First-principles data

orthorhombic Hf0.5Zr0.5O2 between W(001) electrodes with 6.0 more O per nm², O atom (bonded to 2 Hf at 2.12 to 2.23 Å and 2 Zr at 2.20 to 2.33 Å; 3.2 Å from the defect's centre; 4.0 Å into the orthorhombic Hf0.5Zr0.5O2 from the electrode's outer plane that the polarization points towards) at interstitial O (1.9 Å into the orthorhombic Hf0.5Zr0.5O2 from the electrode's outer plane that the polarization points towards) in a stack
functional: r2SCAN ΔSCF
remark: atoms' shifts narrowly missed their lab check; one small model of the interface; the stack has a lower, rebuilt form; includes a wider rearrangement of the stack; the oxide's binding energies are probably too high
core-level O 1s binding energy (from the Fermi level, calibrated to one measured line): 530.64 eV

zinc-blende GaAs (F-43m), Se on As's site next to interstitial H, charge +1, spin 1/2, about C3v symmetry, nucleus: H with 1 Ga at 1.69 Å and 1 Se at 1.76 Å, part of the defect, 1.76 Å from the atom with the most spin
functional: HSE06 hybrid DFT
remark: this charge is never the stable one
principal ¹H hyperfine value (smallest in size): 191 MHz
principal ¹H hyperfine value (middle in size): 191 MHz
principal ¹H hyperfine value (largest in size): 237 MHz

monoclinic ZrO2 (P21/c), Fe on Zr's site, net spin 6 μB at charge +2 and 5 μB at charge +1
functional: HSE06 hybrid DFT
remark: the host also self-traps holes; from an extrapolated curve; such barriers missed their lab check, and real ones can be far lower
Marcus capture barrier (hole capture at charge +1): 0.11 eV

alpha-Al2O3 (R-3c), Cl on O's site next to Y on Al's site, in its lowest form at each charge
functional: r2SCAN meta-GGA
remark: not checked against measurements
relaxation volume (charge +1, Fermi level at the valence band top): 23.3 Å³
relaxation volume (charge +1, Fermi level at the conduction band bottom): 31.3 Å³
slope of the formation energy with tensile biaxial strain in the (001) plane (charge +1, Fermi level at the valence band top): -641 meV/%
slope of the formation energy with tensile strain under uniaxial stress along [100] (charge +1, Fermi level at the valence band top, minimum over orientations): -249 meV/%
slope of the formation energy with tensile strain under uniaxial stress along [100] (charge +1, Fermi level at the valence band top, maximum over orientations): -202 meV/%

(101)-oriented α-cristobalite SiO₂ with a single-silanol surface concentration of 4.9 × 10¹⁴ cm⁻², O atom (in a molecule with no bond to the surface; bonded to C and Si; one of 2 alike) of intact adsorbed (3-aminopropyl)triethoxysilane, coverage 0.61 per nm²
functional: PBEsol ΔSCF on r2SCAN+rVV10 geometries
remark: not checked against measurements
core-level O 1s binding-energy shift (relative to O bonded to C and Si in gaseous APTES): 0.11 eV

Si(100)-(2×1) with H-saturated dimers (1 H on each dimer Si), one impact of a neutral 25 eV Ar atom, incident along the normal, on a line that passes 0.35 Å from H 1.4 Å above the top and 0.28 Å from Si at the top, slab at 0 K
functional: RPBE on r2SCAN geometries
remark: not checked against measurements; not converged with the k-mesh; one trajectory, not a mean
lasting energy change (of the relaxed slab and whatever left it, at rest, over the untouched slab and the free projectile): 7.25 eV

a single Mn adatom at a B step (with a triangular microfacet) of Pt(111)
functional: DFT (PBEsol)
remark: the same calculation in r2SCAN+rVV10 missed its lab check on metal adatoms
adsorption energy at the step's foot, from the free atom (negative if bound): -5.061 eV

interfacial Co at coincident Ir(111)/TiN(001), one solute atom per 1.02 nm², matched at 16:11 surface cells, rotated by 4.3°, TiN strained by 3.6% and 0.3%
functional: r2SCAN meta-GGA
remark: not checked against measurements; an idealized interface, with no sites tried inside the TiN
free-surface segregation energy from a substitutional site in bulk Ir (negative if bound) (solute on the Ir fracture surface): -0.28 eV

SiO₂/Si(001) (model 2), Si dangling bond (backed by three Si, a centre of the Pb family) near the interface, 1.2 Å into the Si from interface 2, total charge 0, reaction: Si-H + NH3 → Si-NH2 + H2
functional: r2SCAN+rVV10
remark: one path at one site in one model; the bonds that change differ from those named; not checked against measurements
forward barrier: 1.99 eV

bare W(110), band of the C-C stretch of CH bonded to two C and Ru (the lower in wavenumber of 2 such; one mode per cell) at the reacting site after the step RuCp2 → Ru(C5H5)* + C5H5*, 1.1 nm² cell
functional: DFT (PBEsol)
remark: not checked against measurements; the product may have lower forms
infrared intensity (per cell, field normal to the surface): 2.4 km/mol

IrO₂ (P4₂/mnm), rhenium diffusion via vacancies, on Ir's site, paired with a vacancy of Ir
functional: RPBE on r2SCAN geometries
remark: the same calculation in r2SCAN missed its lab check; a lower path may be missing
activation energy of diffusion at a fixed vacancy concentration: 3.37 eV

InSb-I, Liᵢ center
functional: DD-RSH-CAM
remark: a lower state may be missing; this method missed its lab check
highest stable charge: 1 e
lowest stable charge: 0.00 e

the aqueous cleavage of the Si-C bond of SiF3-CH=CH2 (a cluster model of a low-k film, as made or after a plasma) by OH⁻, 3 further explicit waters, etchant at 1 mol/L, associative path
functional: ωB97M-V/SMD//B3LYP-D4
remark: this method missed its lab check; the change with temperature is unreliable
Gibbs energy barrier at 80 °C (largest rise from the reactants or any minimum reached first): 131.3 kJ/mol
log10 of the Eyring rate per bond in s⁻¹ (80 °C, 1 mol/L of etchant): -6.5

amorphous Ga₂O₃, O atom (bonded to 3 Ga; 3.43 Å from the defect) at an O vacancy holding two H (charge +2; as one H on metal and a hydroxyl; the missing O was bonded to 3 Ga; nearest metals Ga at 1.7 Å, Ga at 2.1 Å, Ga at 2.9 Å, Ga at 3.3 Å and Ga at 3.4 Å)
functional: r2SCAN meta-GGA
remark: not checked against measurements; a learned potential made the glass; without the cell's charged background, about 0.2 eV higher per unit of positive charge; with the core hole its sign may differ
initial-state O 1s binding-energy shift (relative to its element's mean in the defect-free film): 0.62 eV
initial-state O 1s binding-energy shift (relative to the same atom without the defect): 0.22 eV

MgZnO₂, Pmc2₁ phase, with 6.25% of Mg replaced by In (1.3 × 10^21 cm^-3), ordered alloy, periodic array of neutral dopants, at the undoped r2SCAN lattice, no spin-orbit coupling
functional: TASK on r2SCAN geometries
remark: the same calculation in HSE06 missed its lab check
theoretical change in the band gap (undoped host with as many electrons in jellium): -0.095 eV
rise of the absorption edge (undoped host with as many electrons in jellium): 0.948 eV
optical effective mass (undoped host with as many electrons in jellium): 0.512 m_e
unscreened plasma energy (undoped host with as many electrons in jellium): 1.89 eV

bare (111)-oriented rhodium surface, Al atom (bonded to N, and to 3 Rh of the surface) of intact adsorbed AlH3(NMe3), coverage 1.01 per nm²
functional: r2SCAN ΔSCF on r2SCAN+rVV10 geometries
remark: its lab check passed, but had no case like this; partly dissociated, with a bond stretched by over 18%; its calibration, in a metal, may not carry over
core-level Al 2p3/2 binding energy (from the Fermi level, calibrated to one measured line): 73.34 eV

single Ti-for-Mo substitution in a freestanding 2H-MoS₂ monolayer strained in plane to εxx = εyy = −2%
functional: r2SCAN+rVV10+SOC
remark: such values missed their lab check
transition level above valence band (-1/-2): 1.59 eV
transition level below conduction band (-1/-2): 0.34 eV
transition level relative to the vacuum level (-1/-2): -4.44 eV

the reaction Si2Cl6* → 2 SiCl3* on Si-terminated tetragonal MoSi2(112) precovered with 6.5 Cl per nm², 1.24 nm² cell
functional: harmonic transition-state theory on rev-vdW-DF2
remark: this method missed its lab check on clean surfaces' barriers; the surface itself rearranges; the layer rearranges into a higher form than its reference, and a lower one may exist; may include a further rebuilding of the surface; a lower path, on which other bonds change too, may exist; may be too fast, as any rise to the separated fragments isn't counted
log10 of the forward rate constant in s⁻¹ (200 °C): -25.9
log10 of the forward rate constant in s⁻¹ (300 °C): -19.4
log10 of the forward rate constant in s⁻¹ (400 °C): -14.9
log10 of the reaction probability per collision from the gas (300 °C, if the layer doesn't block it): -32.3

VOCl₃ + SiH₃N(CH₃)₂ → VO(N(CH₃)₂)Cl₂ + SiH₃Cl (ligand exchange, gas phase)
functional: CCSD(T)//ωB97X-D3(BJ)
remark: not checked against measurements; its basis overbinds saddles with such heavy atoms, so the barrier is probably too low
activation enthalpy at 298 K (from separated reactants, singlet path): 12.8 kJ/mol

amorphous InGaZnO4 with 6.9 OH per nm², band of the antisymmetric C-H stretch of CH3 bonded to C (6 modes per cell) at the reacting site before the step O-H* + O-SiH2(NHtBu)* → (O)2SiH2* + tBuNH2 (earlier: SiH2(NHtBu)2 binds at O-H and loses NHtBu as tBuNH2), 1.2 nm² cell
functional: r2SCAN+rVV10
remark: such values missed their lab check in r2SCAN+rVV10; one small patch, and a learned potential made the glass
harmonic wavenumber (intensity-weighted mean): 3086 cm-1
anharmonic wavenumber (Morse estimate): 2956 cm-1
harmonic wavenumber with D in place of H: 2285 cm-1

bare GaP(110), etch step *GaF + HF(g) → *GaF-F + H (on 1 P) (HF splitting its H-F bond; once the site has reacted with 1 HF), 1.25 nm² cell
functional: r2SCAN+rVV10
remark: not checked against measurements
activation barrier (from the adsorbed state): 1.44 eV
transition-state energy (relative to the separated reactants): 0.36 eV

a-GaZnO (Ga:Zn = 1:1), Ga atom (bonded to 4 O; 3.20 Å from the defect) at interstitial H (charge -1; as H on metal; nearest metals Zn at 1.7 Å, Zn at 1.7 Å, Ga at 3.1 Å, Ga at 3.2 Å and Ga at 3.4 Å)
functional: HSE06 on r2SCAN geometries
remark: such values missed their lab check; a learned potential made the glass; usually not the lowest form at this charge
quadrupole coupling C_Q of ⁷¹Ga: 34.6 MHz

amorphous fluorinated silicon oxide (SiOF) with 7 at.% fluorine (simulation cell Si₃₆F₈O₆₈), reaction Si-F + H2S → Si-SH + HF of one molecule with one Si-F bond, at one 1.58 Å bond picked as typical, with the attacked Si bonded to F at 1.58, O at 1.60, O at 1.62 and O at 1.62 Å, and the leaving F to 1 Si
functional: r2SCAN on r2SCAN+rVV10 geometries
remark: not checked against measurements; the glass is a bond-switching model
energy of the molecule beside the bond before it reacts (relative to the free gas and the empty glass): -0.16 eV

Si₀.₅Ge₀.₅(100)-p(2×2) (clean, asymmetric-dimer model), O atom (bonded to H and C) of intact adsorbed HCOOH, coverage 0.82 per nm²
functional: r2SCAN ΔSCF on r2SCAN+rVV10 geometries
remark: one random arrangement of the alloy; less sure, as electrons probably drifted into a level that the hole pulls down
core-level O 1s binding energy (from the vacuum level of the adsorbate-free surface, calibrated to one measured line): 538.89 eV

monolayer Sn₂SeTe in the SnS structure, Sn and Se on top, Sn and Te at the bottom, relaxed from a polar start
functional: r2SCAN meta-GGA
remark: not checked against measurements
valence band maximum relative to the vacuum above: -4.398 eV
conduction band minimum relative to the vacuum above: -3.268 eV

reaction Ru(EtCp)2* + O* → Ru(cyclo[C(CH2CH3)CCHCHCH])(EtCp)* + OH* on Ru(10-15) precovered with 5.9 O per nm², 1.69 nm² cell
functional: harmonic transition-state theory on optB88-vdW//rev-vdW-DF2
remark: the same calculation in rev-vdW-DF2 missed its lab check on clean surfaces' barriers; the layer rearranges into a higher form than its reference, and a lower one may exist; an adsorbate's ring lies on the surface, and has nearly left its metal; an adsorbed state may be short-lived; the search may have missed a lower arrangement of the layer; may be too fast, as any rise to the separated fragments isn't counted
log10 of the forward rate constant in s⁻¹ (200 °C, per site at unit coverages): -4.2
log10 of the forward rate constant in s⁻¹ (300 °C, per site at unit coverages): -1.3
log10 of the forward rate constant in s⁻¹ (400 °C, per site at unit coverages): 0.8

O vacancy in the near-interface region of amorphous Al₂O₃ on (001)-oriented bixbyite In₂O₃, 0.0 Å into the amorphous Al2O3 from interface 2, at a site bonded to 2 Al + 2 In
functional: HISS
remark: one site in one model; one charge is only metastable; a nearby site is lower; a lower state of another sort isn't counted; includes a wider rearrangement of the stack; not converged with the cell's size; a lower structure may be missing; the same calculation in HSE06 missed its lab check
transition level above valence band of bixbyite In2O3 (+2/+1): 3.67 eV

ligand substitution [Cd(C₂H₈N₂)(H₂O)₄]²⁺ + C₂H₈N₂ ⇄ [Cd(C₂H₈N₂)₂(H₂O)₂]²⁺ + 2 H₂O in aqueous medium, ligand, in any protonation state: ethylenediamine
functional: r2SCAN-D4/SMD//B3LYP-D4 with 12 explicit outer waters
remark: the same calculation in ωB97M-V/SMD missed its lab check; the method's mean absolute error on like measurements is 2.9 log units; a structure keeps a stray imaginary mode
log10 of the binding constant at 25 °C: 6.9

gaseous Cu(O2CH), name: (formato)copper
functional: binary-encounter-Bethe (BEB) theory on G0W0 levels//ωB97X-D3(BJ)
remark: not checked against measurements
total electron-impact ionization cross section at 10 eV: 0.0266 Å²
total electron-impact ionization cross section at 12 eV: 0.336 Å²
total electron-impact ionization cross section at 15 eV: 1.14 Å²
total electron-impact ionization cross section at 20 eV: 2.72 Å²
total electron-impact ionization cross section at 30 eV: 5.20 Å²
total electron-impact ionization cross section at 50 eV: 7.75 Å²

gaseous MoCl4(OMe), name: tetrachloro(methoxo)molybdenum
functional: binary-encounter-Bethe (BEB) theory on G0W0 levels//ωB97X-D3(BJ)
remark: not checked against measurements
electron-impact ionization rate coefficient (Maxwellian electrons, kT = 2 eV): 5.2e-16 m³/s
electron-impact ionization rate coefficient (Maxwellian electrons, kT = 3 eV): 4.7e-15 m³/s
electron-impact ionization rate coefficient (Maxwellian electrons, kT = 5 eV): 3.2e-14 m³/s
electron-impact ionization rate coefficient (Maxwellian electrons, kT = 10 eV): 1.7e-13 m³/s

reconstructed clean monoclinic HfO₂(001) in which each replaced O then gave way to 2 F, at 0.9 per nm², recoil ejection of F from the surface, kick along the outward normal to the F atom, which has 2 F-Hf bonds to the surface and is outermost, 1.06 nm² cell at 0 K
functional: r2SCAN+rVV10 on r2SCAN geometries
remark: not checked against measurements
frozen-atom removal energy (to take neutral F far away with every atom frozen): 7.44 eV

gaseous ReBr5, name: rhenium pentabromide
functional: binary-encounter-Bethe (BEB) theory on G0W0 levels//ωB97X-D3(BJ)
remark: not checked against measurements
total electron-impact ionization cross section at 10 eV: 0.157 Å²
total electron-impact ionization cross section at 12 eV: 1.98 Å²
total electron-impact ionization cross section at 15 eV: 6.51 Å²
total electron-impact ionization cross section at 20 eV: 13.5 Å²
total electron-impact ionization cross section at 30 eV: 21.7 Å²
total electron-impact ionization cross section at 50 eV: 26.9 Å²